Relaxed structures from a DFT study of an N vacancy near the interface of Si3N4 on the polar faces of Al0.25Ga0.75N

They can include metastable forms and reference structures, such as a clean host or a free molecule. Learned potentials proposed many of the starting structures, and made any amorphous part.

A periodic cell (Al20Ga55H21N145Si50, charge -1), relaxed in r2SCAN:
291
Lattice="11.4786 0 0 -0.4415 11.4701 0 -0.3003 -0.2072 23.7841" pbc="T T T"
H 7.208 10.354 0.007
N 10.178 1.231 0.471
N 0.014 6.66 0.526
N 9.168 4.435 0.691
N 6.979 2 0.789
N 3.815 2.73 0.841
N 6.059 5.038 0.772
N 8.227 7.375 0.846
N 10.543 9.736 0.752
N 4.283 11.086 0.783
N 1.616 0.438 0.942
N 0.724 3.552 0.854
N 5.195 8.056 0.905
N 2.088 8.902 0.86
N 3.054 5.832 0.975
N 7.438 10.442 0.986
Ga 10.066 7.911 1.218
Ga 8.728 2.53 1.263
Al 9.22 10.996 1.29
Ga 6.516 0.299 1.438
Ga 3.338 0.906 1.448
Al 0.386 1.701 1.366
Ga 5.671 3.202 1.413
Ga 10.94 4.927 1.447
Ga 7.812 5.587 1.447
Ga 1.728 7.06 1.439
Al 0.812 10.206 1.409
Ga 2.558 4.112 1.476
Al 4.727 6.284 1.462
Ga 6.945 8.649 1.519
Ga 3.859 9.339 1.515
N 9.984 7.944 3.129
N 9.191 10.987 3.202
N 0.345 1.776 3.274
N 8.782 2.557 3.267
N 0.839 10.082 3.315
N 6.5 0.227 3.378
N 3.474 0.959 3.388
N 5.648 3.33 3.364
N 2.567 4.055 3.414
N 10.965 4.923 3.366
N 7.811 5.56 3.361
N 4.803 6.334 3.375
N 1.657 7.096 3.433
N 6.892 8.642 3.423
N 3.848 9.319 3.438
Ga 1.665 0.446 3.927
Ga 10.083 1.267 3.944
Ga 6.994 2.033 3.944
Al 3.012 5.828 3.947
Ga 8.292 7.377 3.933
Ga 10.503 9.679 3.884
Ga 3.892 2.755 4.003
Ga 0.789 3.546 3.988
Ga 9.219 4.331 3.986
Al 6.08 5.066 3.979
Al 5.183 8.084 4.017
Al 2.082 8.831 4.032
Ga 7.433 10.449 3.954
Ga 4.319 11.14 4.043
Ga -0.205 6.776 4.138
N 10.513 9.715 5.84
N 1.711 0.41 5.896
N 10.094 1.236 5.895
N 7.015 1.963 5.911
N 3.92 2.722 5.943
N 0.826 3.444 5.929
N 9.36 4.35 5.935
N 6.152 5.024 5.861
N 3.089 5.79 5.856
N 8.278 7.372 5.872
N 5.179 8.123 5.895
N 2.118 8.748 5.933
N 7.409 10.46 5.906
N 4.361 11.1 5.993
Ga 10.169 7.821 6.253
Al 6.545 0.21 6.525
Ga 8.802 2.536 6.517
Ga 5.688 3.253 6.538
Ga 2.588 4.027 6.534
Ga 7.923 5.563 6.486
Ga 4.822 6.303 6.519
Ga 6.964 8.649 6.493
Al 3.86 9.322 6.529
Ga 0.821 10.092 6.537
Ga 9.195 10.924 6.53
Ga 3.456 0.941 6.569
Ga 0.398 1.68 6.56
Al 11.196 4.821 6.601
Al 1.7 6.887 6.559
N 10.158 7.854 8.317
N 6.547 0.202 8.432
N 7.854 5.533 8.427
N 1.791 7.08 8.445
N 6.964 8.611 8.441
N 3.942 9.315 8.42
N 3.435 0.98 8.537
N 0.436 1.66 8.54
N 8.772 2.478 8.461
N 5.651 3.268 8.501
N 2.636 3.977 8.505
N 11.011 4.716 8.497
N 4.86 6.296 8.484
N 0.865 10.165 8.518
N 9.221 10.892 8.487
Ga 8.37 7.346 8.948
Ga 9.215 4.284 9.035
Al 6.137 5.019 9.047
Ga -0.005 6.565 8.97
Al 5.243 8.072 9.025
Ga 10.105 1.21 9.107
Ga 6.999 1.98 9.088
Al 3.921 2.733 9.11
Ga 3.059 5.783 9.11
Ga 2.178 8.84 9.118
Ga 10.573 9.634 9.116
Ga 7.439 10.39 9.071
Ga 4.325 11.115 9.061
Al 1.731 0.421 9.172
Ga 0.873 3.47 9.16
N 6.15 4.99 10.945
N -0.002 6.631 10.924
N 8.374 7.373 10.879
N 5.228 8.072 10.916
N 3.924 2.746 11.014
N 9.202 4.296 10.964
N 7.443 10.397 11.038
N 4.281 11.034 11.008
N 1.706 0.437 11.106
N 10.085 1.279 11.057
N 7.056 1.963 11.067
N 2.989 5.819 11.057
N 2.199 8.797 11.092
N 0.84 3.469 11.162
N 10.574 9.729 11.171
Ga 10.984 4.856 11.502
Ga 7.008 8.577 11.539
Ga 6.481 0.152 11.588
Al 8.801 2.562 11.58
Ga 5.692 3.219 11.629
Ga 7.885 5.617 11.562
Ga 4.805 6.258 11.558
Ga 10.12 7.882 11.58
Al 3.946 9.254 11.604
Ga 3.497 0.951 11.712
Al 0.366 1.685 11.667
Al 1.682 7.056 11.661
Ga 9.151 10.999 11.724
Ga 2.623 4.039 11.793
Ga 0.951 10.097 11.853
H 0.228 1.479 13.244
H 3.768 1.122 13.298
N 6.1 -0.005 13.422
N 8.953 2.937 13.387
N 10.805 5.198 13.441
N 6.991 8.277 13.437
N 8.089 5.771 13.485
N 5.024 6.103 13.46
N 1.403 7.143 13.542
N 10.003 7.816 13.483
N 4.068 8.686 13.557
N 5.585 3.139 13.733
N 2.964 4.271 13.668
N 9.025 -0.007 13.805
N 1.577 9.824 13.819
H -0.003 4.533 13.855
Si 9.159 4.562 13.92
H 4.272 9.622 13.948
H 6.557 3.386 13.952
Si 8.406 7.414 13.995
Si 5.501 7.615 14.038
Si -0.206 6.837 14.105
Si 4.566 4.653 14.216
H 0.449 2.647 14.295
Si 2.388 8.338 14.31
Si 5.6 1.335 14.436
H 9.325 10.966 14.351
Si 6.963 11.181 14.485
Si 8.842 1.714 14.564
N 0.557 3.384 15.006
N 7.26 1.382 15.142
Si 2.177 3.896 15.123
Si 0.901 10.601 15.11
N 1.531 0.803 15.381
N 10.675 10.649 15.535
N 9.208 4.324 15.592
N 3.372 2.737 15.717
N 8.47 7.861 15.707
N 4.659 0.461 15.773
N 10.096 1.836 15.773
N 5.695 7.656 15.753
N 6.593 10.178 15.793
N -0.379 6.794 15.864
Si 10.617 3.459 16.023
N 4.713 4.837 15.951
N 2.811 8.045 16.005
Si -0.097 0.809 16.136
Si 3.026 1.176 16.149
H 9.05 5.122 16.194
N 1.952 5.253 16.249
Si 7.041 8.59 16.295
Si 9.809 7.587 16.744
Si 4.375 7.929 16.745
Si 4.539 3.347 16.844
N 1.287 10.022 16.755
Si 5.27 10.865 16.779
H 6.42 2.064 16.925
Si 0.501 5.754 17.003
Si 3.445 5.396 17.056
Si -0.363 10.202 17.155
N 4.248 9.575 17.388
N 11.071 4.212 17.466
Si 2.511 9.163 17.453
N 5.699 2.37 17.585
H 6.812 6.047 17.69
N 2.593 1.353 17.797
N 10.298 8.92 17.792
N -0.145 0.318 17.865
N 9.398 6.437 17.939
N 6.849 0.126 18.035
N 4.056 6.705 17.953
N 7.085 8.771 18.01
N 3.492 4.008 18.059
H 2.033 0.618 18.201
N 0.607 6.751 18.439
H 8.751 2.142 18.485
Si 7.927 5.996 18.648
Si 7.368 10.365 18.737
Si 2.667 2.737 18.798
Si 10.059 3.891 18.907
Si 5.913 1.285 19.015
N 9.64 2.21 18.976
N 8.352 4.434 19.202
Si 10.568 6.516 19.223
N 2.105 8.855 19.193
Si 10.359 0.691 19.281
N 8.974 10.677 19.36
Si 10.106 9.301 19.495
Si 6.498 8.133 19.576
Si 4.272 6.284 19.678
N 4.971 -0.052 19.814
N 1.293 3.033 19.828
Si 1.602 7.274 19.797
N 10.929 4.982 19.93
N 3.807 2.31 19.985
N 5.42 4.911 20.021
N 2.563 5.866 20.131
N 7.496 6.869 20.099
N 4.89 7.931 20.129
N 6.395 2.487 20.237
N 9.901 7.775 20.166
N 6.63 9.764 20.173
Si 7.107 4.056 20.305
N 2.133 0.329 20.375
Si 1.712 10.072 20.438
Si 1.12 4.659 20.476
N -0.034 9.898 20.451
Si 4.888 3.38 20.618
Si 3.767 0.751 20.66
Si 4.776 9.749 20.661
Si 1.116 1.607 20.921
N 10.977 0.948 21.002
H -0.395 10.711 20.967
Si 8.696 7.382 21.319
N 0.703 7.377 21.412
H 0.161 8.24 21.37
N 3.132 9.888 21.532
Si 7.257 10.108 21.772
N 8.358 0.299 22.014
N 7.338 4.336 22.044
N 0.769 4.84 22.186
N 9.543 6.04 22.207
N 8.209 8.764 22.154
N 4.061 0.953 22.338
N 4.494 3.657 22.271
N 5.523 10.162 22.262
H 7.555 0.836 22.366
Si 9.794 1.278 22.385
N 1.652 2.311 22.407
N 10.097 3.057 22.378
H 5.456 6.148 22.393
Si -0.165 6.254 22.507
Si 8.95 4.423 22.702
Si 5.749 4.761 22.808
Si 4.038 10.836 22.822
Si 3.409 2.424 22.909
Si 0.355 3.37 22.915
H 10.223 9.56 23.512
H 7.81 7.291 23.622
H 1.864 8.636 23.625
H 4.906 7.903 23.668

A periodic cell (Al20Ga55H21N145Si50, net moment 1 μB), relaxed in r2SCAN:
291
Lattice="11.4786 0 0 -0.4415 11.4701 0 -0.3003 -0.2072 23.7841" pbc="T T T"
H 7.295 10.298 0.021
N 10.203 1.187 0.473
N 0.052 6.62 0.538
N 9.175 4.399 0.673
N 6.994 1.972 0.777
N 3.838 2.708 0.831
N 0.759 3.511 0.831
N 6.099 5.022 0.765
N 2.135 8.891 0.833
N 10.569 9.655 0.84
N 4.309 11.074 0.773
N 1.642 0.406 0.937
N 3.112 5.797 0.94
N 8.334 7.367 0.941
N 5.26 8.036 0.91
N 7.477 10.413 1.007
Ga 8.747 2.487 1.235
Al 0.411 1.668 1.348
Al 9.26 10.952 1.318
Ga 6.544 0.268 1.417
Ga 3.364 0.886 1.432
Ga 5.695 3.183 1.392
Ga 2.585 4.09 1.45
Ga 10.957 4.862 1.385
Ga 7.845 5.569 1.444
Al 4.773 6.264 1.447
Ga 1.799 7.04 1.366
Ga 10.174 7.83 1.387
Al 0.845 10.178 1.41
Ga 7.004 8.622 1.55
Ga 3.912 9.323 1.488
N 8.792 2.499 3.246
N 9.239 10.918 3.236
N 0.364 1.739 3.265
N 10.964 4.808 3.285
N 0.866 10.069 3.32
N 6.534 0.198 3.366
N 3.495 0.949 3.379
N 5.668 3.317 3.352
N 2.581 4.05 3.399
N 7.832 5.543 3.367
N 4.834 6.323 3.369
N 1.759 7.107 3.356
N 10.155 7.791 3.35
N 3.908 9.316 3.415
N 6.966 8.602 3.458
Ga 1.688 0.435 3.915
Ga 10.103 1.228 3.936
Ga 7.001 2.006 3.923
Ga 0.808 3.505 3.949
Ga 9.204 4.276 3.926
Al 3.05 5.824 3.912
Ga 10.559 9.621 3.947
Ga 3.908 2.748 3.979
Al 6.096 5.053 3.97
Ga 8.361 7.333 3.995
Al 5.227 8.073 4.01
Al 2.143 8.85 3.976
Ga 7.463 10.427 3.969
Ga 4.35 11.139 4.026
Ga 0.036 6.516 4.116
N 3.001 5.845 5.845
N 1.695 0.457 5.89
N 10.095 1.233 5.89
N 6.989 1.963 5.897
N 3.897 2.752 5.923
N 0.78 3.533 5.912
N 9.252 4.315 5.881
N 6.11 5.046 5.857
N 8.342 7.372 5.928
N 5.19 8.133 5.891
N 2.156 8.856 5.882
N 10.529 9.66 5.894
N 7.418 10.462 5.922
N 4.368 11.131 5.981
Al 6.545 0.218 6.529
Ga 8.761 2.503 6.505
Ga 5.67 3.263 6.529
Ga 2.571 4.049 6.514
Al 10.977 4.782 6.479
Ga 7.876 5.575 6.498
Ga 4.784 6.324 6.517
Al 1.748 7.115 6.469
Ga 6.98 8.65 6.507
Al 3.894 9.37 6.518
Ga 9.205 10.92 6.546
Ga 3.452 0.966 6.559
Ga 0.383 1.727 6.557
Ga 10.158 7.853 6.587
Ga 0.817 10.147 6.553
N 6.529 0.225 8.433
N 8.754 2.521 8.447
N 10.993 4.82 8.374
N 7.817 5.568 8.433
N 1.705 7.096 8.35
N 3.907 9.334 8.408
N 3.417 1.009 8.522
N 0.412 1.712 8.527
N 5.626 3.292 8.488
N 2.609 4.012 8.474
N 4.819 6.323 8.475
N 10.069 7.96 8.547
N 6.928 8.64 8.451
N 0.836 10.204 8.526
N 9.201 10.937 8.498
Ga 9.194 4.332 9.016
Al 6.1 5.039 9.05
Ga -0.068 6.634 9.012
Ga 8.29 7.376 9.031
Al 5.209 8.1 9.03
Ga 10.079 1.253 9.11
Ga 6.976 2.008 9.089
Al 3.895 2.762 9.099
Ga 0.839 3.532 9.119
Ga 3.011 5.818 9.081
Ga 2.138 8.868 9.106
Ga 7.421 10.419 9.088
Ga 4.302 11.141 9.063
Al 1.714 0.464 9.169
Ga 10.545 9.726 9.216
N 9.192 4.323 10.94
N 6.12 5.007 10.943
N -0.023 6.65 10.94
N 8.325 7.386 10.938
N 5.2 8.095 10.916
N 3.896 2.772 10.998
N 2.956 5.851 11.028
N 7.424 10.42 11.049
N 4.255 11.055 11.004
N 1.682 0.463 11.093
N 10.062 1.307 11.053
N 7.034 1.989 11.059
N 0.811 3.507 11.118
N 2.169 8.812 11.073
N 10.551 9.774 11.231
Ga 10.962 4.878 11.523
Ga 6.458 0.175 11.588
Al 0.346 1.718 11.648
Al 8.781 2.59 11.574
Ga 5.663 3.236 11.629
Ga 7.851 5.625 11.585
Ga 4.775 6.28 11.554
Ga 10.088 7.911 11.596
Ga 6.971 8.607 11.569
Al 3.918 9.274 11.606
Ga 3.47 0.977 11.71
Al 1.66 7.077 11.672
Ga 2.597 4.066 11.777
Ga 9.122 11.039 11.767
Ga 0.936 10.127 11.874
H 0.227 1.529 13.226
H 3.715 1.131 13.287
N 6.088 0.015 13.42
N 8.934 2.951 13.382
N 10.787 5.205 13.449
N 8.065 5.773 13.501
N 4.997 6.116 13.451
N 1.387 7.156 13.544
N 9.985 7.819 13.492
N 6.971 8.289 13.454
N 4.05 8.698 13.555
N 5.57 3.148 13.723
N 2.946 4.279 13.652
N 9.016 0.003 13.803
N 1.571 9.836 13.815
H 6.543 3.399 13.939
H -0.023 4.538 13.867
Si 9.141 4.57 13.935
Si 8.388 7.419 14.005
Si 5.481 7.624 14.043
H 4.252 9.633 13.95
Si -0.221 6.845 14.113
Si 4.549 4.661 14.208
H 0.438 2.656 14.289
Si 2.376 8.346 14.315
Si 5.598 1.348 14.447
H 9.315 10.977 14.354
Si 6.95 11.188 14.484
Si 8.832 1.728 14.564
N 0.546 3.393 14.999
N 7.254 1.39 15.144
Si 2.167 3.901 15.116
Si 0.889 10.606 15.109
N 1.518 0.809 15.375
N 10.663 10.65 15.531
N 9.198 4.323 15.602
N 3.365 2.74 15.703
N 8.459 7.859 15.713
N 4.652 0.466 15.768
N 10.089 1.84 15.766
N 5.681 7.657 15.755
N 6.582 10.18 15.786
N 4.703 4.838 15.941
N -0.388 6.794 15.866
Si 10.612 3.46 16.025
N 2.8 8.047 16.005
Si -0.108 0.81 16.135
Si 3.017 1.18 16.14
H 9.036 5.115 16.21
N 1.945 5.256 16.243
Si 7.029 8.591 16.294
Si 9.8 7.586 16.748
Si 4.364 7.93 16.748
N 1.277 10.024 16.75
Si 4.534 3.347 16.835
Si 5.262 10.866 16.777
H 6.422 2.07 16.924
Si 0.495 5.754 17.003
Si 3.438 5.395 17.051
Si -0.374 10.2 17.151
N 4.237 9.578 17.384
N 11.07 4.21 17.467
Si 2.501 9.166 17.451
N 5.693 2.369 17.579
H 6.807 6.047 17.691
N 2.591 1.352 17.788
N 10.294 8.917 17.793
N -0.152 0.318 17.86
N 9.395 6.434 17.941
N 6.851 0.122 18.03
N 4.049 6.702 17.951
N 7.078 8.768 18.007
N 3.488 4.005 18.051
H 2.034 0.615 18.193
N 0.602 6.746 18.441
H 8.743 2.137 18.503
Si 7.924 5.992 18.647
Si 7.368 10.36 18.735
Si 2.667 2.733 18.791
Si 10.058 3.885 18.906
Si 5.914 1.278 19.008
N 9.639 2.205 18.98
N 8.351 4.427 19.192
Si 10.564 6.511 19.225
N 2.104 8.847 19.189
Si 10.357 0.684 19.277
N 8.975 10.67 19.362
Si 10.107 9.295 19.498
Si 6.499 8.124 19.572
Si 4.27 6.277 19.674
N 4.977 -0.062 19.809
N 1.291 3.025 19.819
Si 1.602 7.266 19.794
N 10.925 4.976 19.932
N 3.805 2.305 19.981
N 5.421 4.903 20.016
N 2.561 5.858 20.128
N 7.496 6.861 20.101
N 4.891 7.923 20.124
N 6.396 2.477 20.228
N 9.897 7.769 20.172
N 6.638 9.752 20.174
Si 7.108 4.044 20.291
N 2.14 0.316 20.361
Si 1.715 10.061 20.434
Si 1.121 4.651 20.467
N -0.03 9.887 20.451
Si 3.772 0.742 20.649
Si 4.891 3.372 20.61
Si 4.78 9.735 20.657
Si 1.125 1.593 20.905
N 10.986 0.932 20.995
H -0.39 10.699 20.968
Si 8.693 7.371 21.325
N 0.704 7.366 21.416
H 0.162 8.23 21.377
N 3.136 9.875 21.529
Si 7.259 10.091 21.773
N 8.366 0.28 22.014
N 7.348 4.319 22.03
N 0.773 4.825 22.181
N 9.546 6.026 22.217
N 8.205 8.744 22.18
N 4.072 0.939 22.328
N 4.509 3.646 22.268
N 5.529 10.144 22.261
H 7.563 0.825 22.351
Si 9.807 1.25 22.373
N 1.67 2.292 22.39
N 10.109 3.03 22.377
H 5.474 6.139 22.394
Si -0.163 6.239 22.502
Si 8.957 4.4 22.685
Si 5.768 4.749 22.796
Si 4.049 10.824 22.808
Si 3.425 2.409 22.895
Si 0.373 3.344 22.893
H 1.908 8.668 23.596
H 10.201 9.399 23.601
H 8.001 7.33 23.714
H 4.995 7.889 23.673

A periodic cell (Al20Ga55H21N145Si50, charge +3), relaxed in r2SCAN:
291
Lattice="11.4786 0 0 -0.4415 11.4701 0 -0.3003 -0.2072 23.7841" pbc="T T T"
H 7.257 10.316 0.013
N 10.193 1.205 0.467
N 0.034 6.637 0.544
N 9.175 4.414 0.685
N 6.985 1.986 0.779
N 3.827 2.723 0.831
N 0.738 3.534 0.846
N 6.079 5.033 0.762
N 2.118 8.899 0.845
N 10.558 9.683 0.816
N 4.296 11.086 0.772
N 8.3 7.374 0.921
N 5.237 8.047 0.9
N 1.632 0.428 0.96
N 3.08 5.816 1
N 7.46 10.426 0.996
Ga 8.739 2.501 1.235
Ga 10.133 7.861 1.333
Al 9.241 10.971 1.301
Ga 6.534 0.28 1.417
Ga 3.368 0.902 1.437
Al 0.386 1.692 1.353
Ga 5.684 3.195 1.394
Ga 10.945 4.891 1.416
Ga 7.828 5.575 1.439
Al 4.769 6.28 1.45
Ga 1.758 7.064 1.395
Al 0.831 10.186 1.406
Ga 2.565 4.084 1.462
Ga 6.981 8.638 1.535
Ga 3.9 9.335 1.488
N 8.787 2.514 3.243
N 9.222 10.94 3.22
N 0.353 1.759 3.266
N 5.657 3.321 3.35
N 10.962 4.867 3.345
N 10.098 7.845 3.3
N 0.858 10.085 3.315
N 6.524 0.208 3.362
N 3.486 0.957 3.379
N 2.572 4.056 3.406
N 7.817 5.546 3.362
N 4.815 6.33 3.369
N 1.711 7.112 3.409
N 6.941 8.615 3.443
N 3.892 9.322 3.413
Ga 1.682 0.452 3.914
Ga 10.091 1.24 3.932
Ga 6.992 2.012 3.921
Ga 9.187 4.283 3.935
Al 3.038 5.826 3.915
Ga 10.541 9.661 3.912
Ga 3.903 2.753 3.984
Ga 0.801 3.519 3.954
Al 6.081 5.054 3.965
Ga 8.319 7.342 3.959
Al 5.212 8.082 4.006
Al 2.136 8.872 3.985
Ga 7.451 10.436 3.957
Ga 4.344 11.147 4.024
Ga -0.059 6.629 4.072
N 2.996 5.837 5.845
N 1.697 0.46 5.886
N 10.099 1.221 5.887
N 6.98 1.954 5.893
N 3.892 2.752 5.926
N 0.78 3.541 5.912
N 9.231 4.284 5.889
N 6.103 5.037 5.851
N 8.34 7.347 5.897
N 5.193 8.127 5.888
N 2.177 8.874 5.89
N 10.546 9.648 5.866
N 7.424 10.452 5.911
N 4.372 11.136 5.976
Al 6.548 0.211 6.525
Ga 8.743 2.468 6.512
Ga 5.667 3.253 6.533
Ga 2.575 4.042 6.53
Al 10.927 4.65 6.549
Ga 7.863 5.552 6.494
Ga 4.796 6.318 6.517
Al 1.862 7.15 6.51
Ga 10.108 7.876 6.488
Ga 6.979 8.646 6.497
Al 3.917 9.384 6.522
Ga 9.206 10.911 6.538
Ga 3.457 0.964 6.562
Ga 0.385 1.713 6.559
Ga 0.831 10.155 6.55
N 6.539 0.209 8.429
N 8.76 2.495 8.45
N 10.99 4.789 8.4
N 7.823 5.547 8.425
N 1.72 7.089 8.359
N 10.118 7.892 8.427
N 6.949 8.619 8.438
N 3.923 9.324 8.409
N 3.423 0.998 8.524
N 0.418 1.698 8.525
N 5.631 3.278 8.491
N 2.611 4.001 8.485
N 4.824 6.311 8.473
N 0.849 10.19 8.516
N 9.216 10.906 8.485
Ga 9.182 4.303 9.03
Al 6.105 5.025 9.048
Ga -0.042 6.598 9.018
Ga 8.315 7.352 8.997
Al 5.226 8.087 9.025
Ga 10.089 1.227 9.111
Ga 6.98 1.989 9.089
Al 3.903 2.748 9.103
Ga 0.851 3.504 9.138
Ga 3.028 5.801 9.091
Ga 2.157 8.867 9.112
Ga 7.43 10.403 9.077
Ga 4.313 11.133 9.063
Al 1.721 0.452 9.17
Ga 10.563 9.688 9.174
N 9.198 4.309 10.946
N 6.132 4.998 10.943
N -0.014 6.636 10.934
N 8.351 7.379 10.906
N 5.214 8.081 10.912
N 3.905 2.76 11.008
N 2.969 5.836 11.04
N 7.435 10.406 11.037
N 4.264 11.044 11.004
N 1.689 0.451 11.096
N 10.073 1.291 11.053
N 7.041 1.975 11.061
N 0.821 3.494 11.132
N 2.18 8.797 11.072
N 10.56 9.745 11.192
Ga 10.966 4.864 11.523
Ga 4.792 6.271 11.547
Ga 6.469 0.159 11.578
Al 8.788 2.573 11.576
Ga 5.677 3.225 11.619
Ga 7.866 5.62 11.569
Ga 10.1 7.897 11.591
Ga 6.989 8.594 11.551
Al 3.931 9.263 11.597
Ga 3.479 0.958 11.712
Al 0.353 1.702 11.658
Al 1.669 7.066 11.667
Ga 9.133 11.019 11.746
Ga 2.61 4.048 11.765
Ga 0.941 10.113 11.852
H 0.235 1.526 13.241
H 3.732 1.126 13.292
N 6.105 0.003 13.414
N 8.937 2.948 13.383
N 10.785 5.204 13.447
N 6.976 8.287 13.443
N 8.067 5.776 13.49
N 5.008 6.108 13.455
N 1.399 7.134 13.547
N 9.99 7.812 13.487
N 4.054 8.69 13.552
N 5.585 3.139 13.739
N 2.975 4.274 13.677
N 9.032 -0.007 13.794
N 1.56 9.816 13.807
H 6.564 3.383 13.938
H -0.028 4.534 13.864
Si 9.141 4.566 13.932
H 4.256 9.627 13.942
Si 8.39 7.422 14.005
Si 5.488 7.63 14.041
Si -0.219 6.836 14.116
Si 4.596 4.651 14.226
H 0.448 2.667 14.295
Si 2.383 8.342 14.306
H 9.333 10.969 14.345
Si 5.628 1.34 14.43
Si 6.97 11.173 14.474
Si 8.848 1.718 14.556
N 0.544 3.409 15.005
N 7.269 1.376 15.138
Si 2.148 3.936 15.143
Si 0.886 10.598 15.1
N 1.527 0.804 15.367
N 10.663 10.654 15.527
N 9.194 4.332 15.603
N 3.336 2.776 15.728
N 8.463 7.861 15.711
N 4.662 0.494 15.758
N 10.095 1.845 15.766
N 5.688 7.656 15.753
N 6.584 10.178 15.783
N -0.383 6.799 15.869
Si 10.604 3.467 16.031
N 4.726 4.843 15.954
N 2.81 8.047 16.004
Si -0.107 0.812 16.13
Si 3.023 1.181 16.12
H 9.027 5.126 16.206
N 1.955 5.281 16.259
Si 7.035 8.59 16.296
Si 9.802 7.59 16.749
Si 4.375 7.935 16.749
N 1.275 10.019 16.739
Si 4.553 3.36 16.847
Si 5.275 10.882 16.767
H 6.438 2.079 16.935
Si 0.488 5.764 17.012
Si 3.453 5.412 17.062
Si -0.374 10.203 17.147
N 4.23 9.594 17.36
N 11.074 4.218 17.471
Si 2.497 9.172 17.454
N 5.69 2.357 17.578
H 6.811 6.047 17.694
N 2.589 1.361 17.774
N 10.294 8.921 17.794
N -0.138 0.322 17.859
N 6.844 0.124 18.029
N 9.401 6.444 17.95
N 4.06 6.716 17.958
N 7.076 8.773 18.008
H 1.938 0.666 18.118
N 3.495 4.011 18.051
N 0.603 6.754 18.449
H 8.755 2.143 18.487
Si 7.929 5.993 18.648
Si 7.369 10.367 18.735
Si 2.669 2.733 18.795
Si 10.063 3.889 18.911
Si 5.907 1.274 19.017
N 9.645 2.211 18.976
N 8.361 4.434 19.202
Si 10.568 6.518 19.235
N 2.108 8.855 19.186
Si 10.361 0.692 19.276
N 8.975 10.68 19.355
Si 10.103 9.31 19.49
Si 6.504 8.136 19.573
Si 4.279 6.29 19.683
N 4.978 -0.068 19.812
N 1.309 3.034 19.832
Si 1.608 7.275 19.794
N 10.94 4.983 19.936
N 3.831 2.298 19.954
N 5.428 4.91 20.009
N 2.568 5.868 20.131
N 7.507 6.875 20.103
N 4.896 7.93 20.129
N 6.402 2.484 20.221
N 9.891 7.782 20.179
N 6.641 9.762 20.176
Si 7.121 4.047 20.3
N 2.137 0.328 20.351
Si 1.714 10.072 20.43
Si 1.137 4.66 20.48
N -0.032 9.891 20.45
Si 3.77 0.743 20.646
Si 4.894 3.378 20.608
Si 4.781 9.737 20.664
Si 1.12 1.597 20.913
N 10.982 0.938 20.996
H -0.399 10.693 20.981
Si 8.689 7.379 21.342
N 0.687 7.372 21.404
H 0.165 8.249 21.378
N 3.13 9.884 21.527
Si 7.257 10.106 21.776
N 8.36 0.294 22.01
N 7.345 4.326 22.036
N 0.78 4.836 22.193
N 9.547 6.033 22.218
N 8.2 8.755 22.185
N 4.066 0.95 22.324
N 4.498 3.655 22.26
N 5.525 10.155 22.262
H 7.557 0.837 22.352
Si 9.801 1.262 22.371
N 1.656 2.294 22.404
N 10.105 3.044 22.375
H 5.463 6.146 22.384
Si -0.167 6.245 22.508
Si 8.955 4.408 22.694
Si 5.758 4.758 22.794
Si 4.043 10.835 22.81
Si 3.416 2.418 22.896
Si 0.36 3.356 22.903
H 1.891 8.655 23.607
H 10.201 9.444 23.576
H 7.944 7.329 23.695
H 4.97 7.898 23.663
